When GeSi2C3 (Cm) (+2% biaxial strain in the (001) plane, other dimensions held) is calculated with HSE03, the calculated smallest direct gap is 2.315 eV.
When RbNa2H3 (Immm) (-0.75% uniaxial strain along [001]) is calculated with LDA, the calculated smallest direct gap is 2.870 eV.